Computed values

compound & symmetry & system & theory & remark & result \\
\hline
MgZn$_{2}$S$_{2}$Se & Imm2, no. 44 & - & GLLB-SC & - & harmonic mean of the directional hole effective masses 0.544 m₀ \\
InGa$_{3}$AlP$_{5}$ & R3m, no. 160 & biaxially strained by +2.25% in the (0001) plane & r²SCAN & without LO-TO splitting & top zone-centre optical mode 450 cm^-1 \\
WMoS$_{2}$Se$_{2}$ & P3m1, no. 156 & biaxially strained by -4.5% in the (0001) plane, cell otherwise fixed & PBE+D3(BJ) & - & strain energy 67.97 meV per atom; average in-plane normal stress (+ tensile, − compressive) -14.42 GPa \\
Fe$_{9}$NiPd$_{2}$ & P4/mmm, no. 123 & - & AM05 & - & D(E) averaged from about 0.4 eV below to about 0.4 eV above E$_{F}$ 0.987 states/eV per atom; spin polarization near the Fermi level -59.24 %; largest single-site spin moment (m$_{max}$) 2.797 μB \\
B2 VRu & Pm-3m & -2% biaxial strain in the (001) plane & r²SCAN & - & D(E) averaged from about 0.2 eV below to about 0.2 eV above E$_{F}$ 1.546 states/eV per atom; average band velocity magnitude at E$_{F}$ 3.112 10⁵ m/s; strain energy 9.888 meV per atom; average in-plane normal stress (+ tensile, − compressive) -4.762 GPa \\
Cs$_{2}$CuScCl$_{6}$ & P$\bar{3}$m1, no. 164 & - & GGA-PBEsol & - & computed lowest direct bandgap 1.757 eV \\
WCoGe & P$\bar{6}$2m, no. 189 & ISPIN = 1 & r²SCAN & - & D(E) averaged from about 0.4 eV below to about 0.4 eV above E$_{F}$ 1.037 states/eV per atom \\
HfTiAg & I4mm & - & revPBE & - & D(E) averaged from about 0.2 eV below to about 0.2 eV above E$_{F}$ 0.491 states/eV per atom; average band velocity magnitude at E$_{F}$ 4.062 10⁵ m/s \\
ordered Hf$_{0.25}$Zr$_{0.75}$O$_{2}$ & Pm, no. 6 & - & DFT-LDA & - & harmonic mean of the directional hole effective masses 2.286 m₀ \\
half-Heusler MgCuSb & - & biaxially strained by +0.75% in the (001) plane & GGA-PBEsol & - & lowest zone-center optical phonon frequency (negative if imaginary) 161.7 cm^-1 \\
ordered Ge$_{1.5}$Si$_{1.5}$N$_{4}$ & P$\bar{6}$, no. 174 & biaxially strained by +2% in the (0001) plane & GGA-PBEsol & doubtful & harmonic mean of the directional hole effective masses 2.226 m₀; strain energy 12.80 meV per atom \\
RuNiSi$_{2}$ & P2$_{1}$, no. 4 & - & PET-OMat-S (machine-learned potential) & without LO-TO splitting & top zone-centre optical mode 431 cm^-1 \\